Computed values

Task: estimate the DFT-LDA result for Mn3Si (P6_3/mmc, #194) (remark: not the ground state).
Answer: density of states within about 0.2 eV of the Fermi energy 1.297 states/eV per atom, spin polarization near EF 43.31 % and largest atomic spin magnetic moment 1.460 μ_B
In the lab, Mn3Si (Heusler type, Fm-3m) shows an ordered moment of 0.2 μB (for Mn, Mn II site, approximate).